1. gallium-doped cubic ZnS (space group F-43m), 1.56% Zn-site substitution, 4.0×10²⁰ cm⁻³, periodic array of neutral dopants, at the undoped r2SCAN lattice: r2SCAN (remark: not checked against measurements) average linear lattice strain if the cell were allowed to relax 0.125 %, relative change in lattice parameter per unit dopant concentration 3.12 Å^3, theoretical strain-induced band-gap shift (dopant lattice strain only) -0.017 eV
2. wet-etch step in which aqueous H3O⁺ breaks the Si-Br bond of Si(SiH3)3-Br (a model cluster for silicon previously etched with a halogen) by acid hydrolysis, 2 further explicit waters, etchant at 1 mol/L, associative path: LC-ωPBE-D3(BJ)/SMD//B3LYP-D4 (remark: this method missed its lab check; no saddle was found, so a constrained structure stands in for it; probably too high, as the hydronium must stay beside the bond) ΔG‡(TS2) with respect to the separated reactants for Si–Br bond scission at 25 °C 79.2 kJ mol⁻¹
3. amorphous In-Ga-Zn-O (In:Ga:Zn = 1:3:2), Ga atom (bonded to 4 O at 1.80 to 1.86 Å) (the lower in coupling of 2 such), defect-free, quenched sample 6: r2SCAN (remark: such values missed their lab check; a learned potential made the glass) nuclear quadrupole coupling constant C_Q of ⁷¹Ga -10.3 MHz, ηQ 0.71
4. TiB2 (P6/mmm), Pt in solid solution, rich limits set by the pure elements or spontaneous vacancies, ignoring other compounds: r2SCAN (remark: this method missed its lab check; may not be converged with the cell's size; this route is in doubt) Q (V_Ti mechanism, equilibrium, Ti-rich, from the most stable site) 12.09 eV, activation energy for Ti-vacancy-mediated diffusion at equilibrium under B-rich conditions, referenced to the most stable site 6.41 eV
5. NH2/H-terminated Si(100)-(2×1) (one of each per dimer, all NH2 on the same side of the dimer row), band of the Si-H stretch of SiH bonded to three Si (one mode per cell) at the reacting site after the step N-H* + Hf(NEtMe)4 → N-Hf(NEtMe)3* + HNEtMe, 1.2 nm² cell: PBEsol (remark: the product may have lower forms) ν̃_harm 2088 cm-1
6. bare (100) face of MgO, surface Mg atom (bonded to 5 O, and to F of the adsorbate; 0.2 Å above the adsorbate-free surface's top heavy atom; one of 2 alike) beside reacted NF3 (split into FN (on Mg and O) and 2 × F (on Mg)), coverage 0.71 per nm²: HSE06 ΔSCF on r2SCAN+rVV10 geometries (remark: its lab check passed, but had no case like this; other products may be lower) XPS chemical shift of Mg 2p3/2 from the substrate component 0.62 eV
7. ZrN (Fm-3m), In on N's site, rich limits set by the pure elements or spontaneous vacancies, ignoring other compounds: r2SCAN (remark: not checked against measurements) In impurity formation energy in the Zr-rich limit, referenced to bulk In 6.98 eV, In impurity formation energy in the N-rich limit, referenced to bulk In 9.19 eV
8. monoclinic HfO2 (P21/c), Sc on Hf's site next to Si on Hf's site, charge -2, spin 1/2, about C1 symmetry, nucleus: Hf with 7 O at 2.03 to 2.25 Å, 3.44 Å from the atom with the most spin: HSE06 Voronoi spin population of the atom 0.009 electrons, p-orbital spin population in the atom's PAW sphere 0.001 electrons, integrated d spin density inside the atomic PAW sphere 0.010 electrons
9. bulk SiGe (F-43m) in which 3.12% of the silicon sites are occupied by manganese (impurity density 7.3×10²⁰ cm⁻³), ordered alloy, periodic array of neutral dopants, at the undoped r2SCAN lattice, no spin-orbit coupling: HSE06 on r2SCAN geometries (remark: not checked against measurements) magnetic moment per impurity atom 3 μB, site-projected magnetic moment of Mn 4.01 μB, magnetic moment on the ligands of Mn -0.52 μB
10. the reaction Ru(hfac)2(CO)2(g) + 6 N2O(g) → Ru(s) + 5 CF2O(g) + 7 CO(g) + 6 N2(g) + 2 HF(g), hfac: hexafluoroacetylacetonate: r2SCAN+rVV10//rev-vdW-DF2 (remark: this method missed its lab check, putting depositions too far uphill) electronic energy of reaction -5.91 eV, Gibbs reaction energy at 200 °C, all gases at 1 bar each -17.12 eV, Gibbs reaction energy at 300 °C, all gases at 1 bar each -19.24 eV, Gibbs reaction energy at 400 °C, all gases at 1 bar each -21.35 eV
11. GaAs (F-43m), brittle cleavage parallel to the (111) crystallographic plane, cut between atomic planes 2.46 Å apart, with Ga outermost on one side and As on the other: HSE06 on r2SCAN geometries (remark: not checked against measurements; may depend on the slab's thickness; may be of another magnetic state) relaxed W_sep (1×1 cell, total for the two surfaces) 2.78 J/m^2
12. β-Si3N4, silicon–carbon defect pair (Si_N–C_N), in its lowest form at each charge: HSE06 (remark: the pair may not be bound; its two charges lie on unlike sites or axes; not checked against measurements) (0/-2) charge transition level above the VBM at -1.5% hydrostatic volume change 4.508 eV, (0/-2) charge transition level above the VBM at +1.5% hydrostatic volume change 4.575 eV, defect level E(0/-2) − Ev, (001) biaxial strain of -2% 4.107 eV, defect level E(0/-2) − Ev, (001) biaxial strain of +2% 4.973 eV, CTL (0/-2) from the valence band edge at -1% strain, [100] uniaxial loading, most favourable orientation 4.369 eV, CTL (0/-2) from the valence band edge at +1% strain, [100] uniaxial loading, most favourable orientation 4.527 eV
13. complex of Hf(CH3O)3(HCHO) with H2O produced in the gas-phase abstraction reaction between Hf(CH3O)4 and OH, doublet: r2SCAN-D4//ωB97X-D3(BJ) (remark: not checked against measurements) enthalpy relative to the separated reactants at 298 K -162.0 kJ mol⁻¹
14. amorphous In-Ga-Zn oxide (In:Ga:Zn = 1:1:4), O atom (bonded to 2 In and 2 Zn; 2.64 Å from the defect) at interstitial H (charge -1; as H on metal; nearest metals Zn at 1.6 Å, Zn at 1.7 Å, In at 2.9 Å, In at 2.9 Å and Zn at 3.0 Å): HSE06 on r2SCAN geometries (remark: such values missed their lab check; a learned potential made the glass; usually not the lowest form at this charge) C_Q (e²qQ/h) of ¹⁷O -1.71 MHz
15. ZrB2 (P6/mmm), Cd on Zr's site, rich limits set by the pure elements or spontaneous vacancies, ignoring other compounds: optB86b-vdW on r2SCAN geometries (remark: not checked against measurements; may not be converged with the cell's size) Cd impurity formation energy in the Zr-rich limit, referenced to bulk Cd 5.58 eV, Cd impurity formation energy in the B-rich limit, referenced to bulk Cd 2.42 eV
16. Ga on Hf's site near the interface of amorphous HfO2 on amorphous InGaZnO4, 1.7 Å into the amorphous HfO2 from interface 2, at a site bonded to 6 O: HSE06 (remark: one site in one model; involves a charge at which the stack's own anions bond to each other; this method missed its lab check) thermodynamic charge-state transition energy (+1/-1) measured from the valence band top of amorphous InGaZnO4 1.87 eV, E_CBM(a-InGaZnO4) − ε(+1/-1) 0.75 eV, thermodynamic charge-state transition energy (+1/-1) measured from the valence band top of amorphous HfO2 1.39 eV, E_CBM(a-HfO2) − ε(+1/-1) 4.17 eV
17. Ge(110) covered by 1 ML F (one per top Ge atom), etch step (*Ge)GeF3 + F(g) → *Ge• + GeF4(g) (F• breaking the last Ge-Ge back bond; once the site has reacted with 2 F2), 1.36 nm² cell: HSE06-D3(BJ)//r2SCAN+rVV10 (remark: not checked against measurements; other bonds change too) energy of the separated products relative to the separated reactants -3.34 eV, final-state energy before desorption, relative to the separated reactants -3.78 eV, desorption energy (E_des) of the gas-phase product 0.44 eV
18. ZrSiO4 with an amorphous structure, reaction Zr-O + NH3 → Zr-NH2 + H-O of one molecule with one Zr-O bond, at one 1.93 Å bond picked for a low transition state and for a low product, with the attacked Zr bonded to 7 O, and the leaving O to 2 Zr at an angle of 116° to the bond: r2SCAN+rVV10 (remark: a learned potential made the glass; other bonds change too; the attacked bond doesn't fully break) ZPE(TS) − ZPE(free gas) − ZPE(empty glass) 0.00 eV, zero-point contribution to the energy of reaction (referenced to the isolated molecule and pristine glass) 0.11 eV
19. acid hydrolysis of the Si–Ge bond in the SiGe cluster model Si(GeH3)2(OH)-GeH3 by aqueous H3O⁺, 3 further explicit waters, etchant at 1 mol/L, direct path with no adduct: PBE0-D3(BJ)/SMD//B3LYP-D4 (remark: this method missed its lab check; the change with temperature is unreliable; probably too high, as the hydronium must stay beside the bond; ωB97M-V's barriers for Ge and SiGe are far above those from measured etch rates) log10(k_Eyring/s⁻¹) per bond at 80 °C with 1 mol/L etchant -9.7, log10(k_Eyring/s⁻¹) per bond at 160 °C with 1 mol/L etchant -7.6
20. HfSiO4 (I41/amd), hydrogen–silicon defect pair (H_i–Si_Hf), charge -1: r2SCAN q_Bader(Si) for one atom 0.7 Å from the defect center 2.98 e, q_Bader(O) for one atom 2.0 Å from the defect center -1.61 e, q_Bader(O) averaged over 2 atoms 2.1 Å from the defect center -1.60 e, q_Bader(O) for one atom 2.3 Å from the defect center -1.47 e, q_Bader(O) averaged over 2 atoms 2.4 Å from the defect center -1.48 e, q_Bader(O) for one atom 2.5 Å from the defect center -1.48 e
21. Cl interstitial in amorphous In-Ga-O (In:Ga = 1:5), at a site where it rests at charge -1 as a chloride ion, with Cl bonded to In at 2.52 Å, Ga at 2.66 Å, Fermi level at the conduction band minimum, against ½Cl2: r2SCAN (remark: a learned potential made the glass; not checked against measurements; one site in one model; includes a lasting rearrangement of the glass) energy of formation for charge state -1 -0.88 eV
22. low-density amorphous structure of InGaZnO4 at 5.53 grams per cubic centimetre, O atom (neighbours Ga at 1.77 Å (which has 3 O), In at 2.18 Å (5 O), In at 2.21 Å (5 O); 2.66 Å from the defect) at an O vacancy (charge +2; the missing O was bonded to 1 In, 1 Ga and 2 Zn; nearest metals Ga at 2.4 Å, In at 2.5 Å, Zn at 2.5 Å, Zn at 2.8 Å and Ga at 3.2 Å): r2SCAN with half a core hole (remark: such values missed their lab check; a learned potential made the glass) O K-edge XAS onset shift vs. the same atom in the defect-free structure -0.45 eV, O K-edge XANES centroid shift (same atom, with defect minus without) -0.28 eV
23. gaseous RhH(Me-amd)(SH)(CO)2, Me-amd: N,N'-dimethylacetamidinate: ωB97X-D3(BJ) (remark: a species has a lower, rearranged form) net dipole moment 2.60 D
24. α-Ga2O3 (R-3c) doped with H on 1.04% of the O sites (6.5×10²⁰ cm⁻³), periodic array of neutral dopants, at the undoped r2SCAN lattice, no spin-orbit coupling: r2SCAN (remark: the same calculation in HSE06 missed its lab check; the Fermi level is uncertain) EF − EV 4.406 eV
25. amorphous Ga-Zn mixed oxide with a molar Ga-to-Zn ratio of 2:1, Ga atom (bonded to 4 O; 3.24 Å from the defect) at interstitial H (charge +1; as a hydroxyl; nearest metals Zn at 2.3 Å, Ga at 2.4 Å, Zn at 2.5 Å, Ga at 2.7 Å and Ga at 3.2 Å): LAK on r2SCAN geometries (remark: such values missed their lab check; a learned potential made the glass; includes a lasting rearrangement of the glass) nuclear quadrupole coupling constant C_Q of ⁷¹Ga -15.8 MHz
26. silanol-terminated SiO2(101) in the α-cristobalite structure, αOH = 4.9 OH/nm² (single silanols only), reaction O-VO(OiPr)2* + H2O + H2O → O-VO(OH)(OiPr)* + iPrOH + H2O (co-reactant's ligand exchange; following O-H* + VO(OiPr)3 → O-VO(OiPr)2* + iPrOH; the grafted V is bonded to one O of the surface), 1.63 nm² cell: r2SCAN+rVV10 ΔZPE‡ (transition state minus adsorbed state) -0.09 eV, ΔE_ZPE of the TS with respect to the separated reactants 0.14 eV, zero-point correction to the co-adsorption energy of both molecules before reaction 0.23 eV, zero-point energy correction to the reaction energy from the separated reactants to the separated products 0.10 eV
27. GB diffusion of Zr in the Σ5 (210)[001] symmetric tilt GB of fcc Cu: r2SCAN (remark: this method missed its lab check; may depend on the cell's width) Zr–V pair migration energy along [1-20] (Cu sites) 2.04 eV, activation energy for migration of the Zr interstitial or interstitialcy along [001] 1.44 eV
28. GaN, lithium–iron defect pair (Li_Ga–Fe_Ga), charge -1, spin 3, about Cs symmetry, nucleus: N with 1 Fe at 1.88 Å, 2 Ga at 1.90 Å and 1 Li at 2.00 Å, 1.88 Å from the atom with the most spin: r2SCAN on HSE06 geometries (remark: a state with opposed spins is lower; not HSE06's ground state; in a test radical the isotropic part was over 25% off the all-electron value) isotropic hyperfine parameter A_iso of ¹⁴N 6.08 MHz, dipolar hyperfine coupling T of ¹⁴N (A∥ = A_iso + 2T) -0.82 MHz
29. reactant complex of the gas-phase protolysis Hf(N(CH3)2)3Cp + HCOOH → Hf(N(CH3)2)2(HCOO)Cp + HN(CH3)2, singlet: r2SCAN-D4//ωB97X-D3(BJ) (remark: not checked against measurements) enthalpy relative to the separated reactants at 298 K -58.6 kJ mol⁻¹
30. amorphous In-Ga mixed oxide with a molar In-to-Ga ratio of 1:1, O atom (bonded to 1 In and 2 Ga; 3.56 Å from the defect) at interstitial H (charge +1; as a hydroxyl; nearest metals Ga at 2.4 Å, Ga at 2.4 Å, In at 2.8 Å, In at 2.9 Å and Ga at 3.0 Å): r2SCAN (remark: not checked against measurements; a learned potential made the glass; includes a lasting rearrangement of the glass; without the cell's charged background, about 0.2 eV higher per unit of positive charge; with the core hole its sign may differ) O 1s XPS binding energy shift (initial-state approximation) referenced to the mean of all O sites in the defect-free film -0.04 eV, ΔEB(O 1s, initial state) with respect to the same site in the defect-free cell 0.12 eV
31. one additional S atom incorporated in an amorphous TiN matrix, mean over cells, without zero-point energy: RPBE on rescaled r2SCAN geometries (remark: not checked against measurements; a site's energy may be too low, if the glass itself settled; a most stable site has a host atom moved to another place, and a lower one may have been missed; a learned potential made the glass) absorption energy per atom at the most stable site relative to triplet-state S2 gas -2.44 eV
32. hexagonal La2O3 (P-3m1), Y on La's site next to a vacancy of O, charge +1, spin 1/2, on the O site with 6 La at a mean 2.73 Å, about Cs symmetry, nucleus: La with 6 O at 2.31 to 2.76 Å, 3.89 Å from the atom with the most spin, mean of 2 alike: r2SCAN on HSE06 geometries (remark: the isotropic part lacks core polarization) A_iso(¹³⁹La) 136 MHz, b(¹³⁹La) (A∥ = a_iso + 2b) 20.2 MHz